Simulation summary

* InGaZnO4 (amorphous), O atom (bonded to 2 In, 1 Ga and 1 Zn at 2.00 to 2.29 Å), no defects, quench #2: HSE06 on r2SCAN geometries (remark: such values missed their lab check; a learned potential made the glass) oxygen-17 quadrupolar coupling C_Q 2.34 MHz